clean Ru(0001), reaction HfCp(NMe2)3 → C11H22HfN3* + H* (by C-H scission; HfCp(NMe2)3 = (cyclopentadienyl)tris(dimethylamido)hafnium) at a full inhibitor layer of pivalic acid (bound by tBuCOOH → C5H9O2* + ½ H2; 3.8 per nm²), less one molecule per cell,, 1.57 nm² cell, gas at 10 Pa by transition-state theory on optB88-vdW//r²SCAN+rVV10 (remark: not checked against measurements; an unconfirmed saddle; assumes that the H is carried off; the inhibitors move aside, over an unknown barrier; with estimated vibrations) => log10 of the net rate per site in s⁻¹ at 150 °C, ignoring competing reactions -8.9, log10 of the net rate per site in s⁻¹ at 250 °C, ignoring competing reactions -8.5, log10 of the net rate per site in s⁻¹ at 350 °C, ignoring competing reactions -8.2
amorphous SiO2 with 4.1 OH per nm², reaction O-[C4H12NSi]* + MoOF4 → O-MoOF3* + [C4H12NSi]F at a full inhibitor layer of bis(dimethylamino)dimethylsilane (bound by SiMe2(NMe2)2 + H* → SiC4H12N* + C2H7N; 2.1 per nm²), less one molecule per cell,, 1.45 nm² cell by HSE06-D3(BJ)//r²SCAN+rVV10 (remark: not checked against measurements; an unconfirmed saddle; one patch of a glass that a learned potential made; the reference layer relaxed to a lower form; the slab has a lower form) => energy of the transition state with respect to the separated reactants 0.56 eV
β-phase Si$_3$N$_4$(0001) covered by 6.0 OH and 6.0 NH per nm², reaction O-H* + RuCp2 → O-Ru(C5H5)* + CpH (RuCp2 = bis(cyclopentadienyl)ruthenium), 1.50 nm² cell by ωB97M-V//r²SCAN+rVV10 (remark: not checked against measurements; the slab has a lower form) => reaction energy before product desorption, relative to the separated reactants 0.71 eV, reaction energy from the separated reactants to the separated products 2.18 eV, reaction energy for desorption of the gaseous product 1.48 eV
Si(100)-(2×1), with one H on each dimer atom, dichlorobis(cyclopentadienyl)hafnium adsorbed, 1.18 nm² cell by transition-state theory on rev-vdW-DF2//r²SCAN+rVV10 (remark: not checked against measurements) => log10[k$_{des}$,mol (s⁻¹)] at 150 °C 12.4
InGaZnO$_4$ in the amorphous phase, In atom (bonded to 6 O; 3.86 Å from the defect) at interstitial H (charge -1; as H on metal; nearest metals In at 1.8 Å, In at 1.9 Å, Ga at 3.1 Å, Ga at 3.2 Å and Zn at 3.4 Å) by r2SCAN (remark: not checked against measurements; a learned potential made the glass; usually not the lowest form at this charge; includes a lasting rearrangement of the glass; without the cell's charged background, about 0.2 eV higher per unit of positive charge; with the core hole its sign may differ) => In 1s binding energy shift without final-state effects, relative to the In average in the defect-free film 0.12 eV, initial-state chemical shift of the In 1s XPS binding energy from the same atom's defect-free value 0.08 eV
dissociation of adsorbed HBr into Br* and H* on Mo(110) at a Br precoverage of 3.6 nm⁻², 1.12 nm² cell by r²SCAN+rVV10//rev-vdW-DF2 (remark: the same calculation in rev-vdW-DF2 missed its lab check on clean surfaces' barriers; any barrier to entering the layer is left out; the saddle is mainly another motion than the bond's breaking) => apparent activation barrier, referenced to the gas-phase reactant -0.59 eV
Si(001) surface covered with SiO$_2$, Si dangling bond (backed by three Si, a model of the Pb1 centre) with added O near the interface, 0.7 Å into the Si from interface 2 by TASK (remark: one site in one model; one charge is only metastable; a lower structure may be missing; the passivant also bonds to other atoms; the defect moves or rebonds away from this site; a nearby site is lower; the same calculation in HSE06 missed its lab check) => ε(+1/0) − E$_{VBM}$, Si -0.06 eV
amorphous HfO$_2$ surface with an OH density of 6.7 nm⁻², reaction C6H6N* + H2 → aniline + H* at a full inhibitor layer of aniline (bound by aniline + OH* → C6H6N* + H2O; 4.2 per nm²), 1.19 nm² cell by r²SCAN+rVV10 (remark: one patch of a glass that a learned potential made) => H–N separation at the saddle point for the bond that forms 1.20 angstrom, H–Hf separation at the saddle point for the bond that forms 2.06 angstrom, H-H separation in the transition state, bond broken in the reaction 1.17 angstrom, N–Hf separation at the saddle point for the bond that breaks 2.29 angstrom, lower bound for the imaginary normal-mode frequency of the first-order saddle point 721 cm⁻¹, zero-point energy correction to the transition-state energy relative to the separated reactants 0.12 eV
the gas-phase dissociative electron attachment e⁻ + B(NH2) → B + NH2⁻ by r²SCAN-D4//ωB97X-D3(BJ) (remark: not checked against measurements) => thermochemical reaction threshold ΔE(0 K) 4.89 eV
gas-phase reaction VCl4 + NH3 → VCl3(NH2) + HCl by transition-state theory on ωB97M-V//PBE0-D3(BJ) (remark: not checked against measurements; the barrier from the reactants' complex may be much higher) => log10 k$_{eff}$ (s⁻¹) per molecule at 100 Pa co-reactant pressure and 200 °C -4.9, log10 k$_{eff}$ (s⁻¹) per molecule at 100 Pa co-reactant pressure and 300 °C -3.5, log10 k$_{eff}$ (s⁻¹) per molecule at 100 Pa co-reactant pressure and 400 °C -2.5
amorphous WO$_3$ surface bearing 4.1 OH groups per square nanometer, a model of the native oxide on W metal, reaction BuPO3H2 → PC4H11O3(H)* (in which the surface's O-H bond parts, with what it took from the surface in brackets; BuPO3H2 = butylphosphonic acid), 1.46 nm² cell, gas at 10 Pa by transition-state theory on r²SCAN+rVV10 (remark: this method missed its lab check on sticking probabilities; no saddle was found; one patch of a glass that a learned potential made) => log10 of the gross forward rate per site in s⁻¹ at 250 °C, not corrected for the reverse reaction 4.3
the reaction COOH* → CO2* + H* on Rh(211) by r²SCAN+rVV10//rev-vdW-DF2 (remark: the same calculation in rev-vdW-DF2 missed its lab check; the slab's lower magnetic state isn't used) => energy barrier for the surface reaction from the adsorbed initial state 0.88 eV